First-principles data

r²SCAN gives PbYF5 [C2/c, no. 15] an enthalpy of formation of -3.66 eV/atom.
r2SCAN+U predicts that LiMn4O8 [Cm, no. 8] has an enthalpy of formation of -1.93 eV/atom.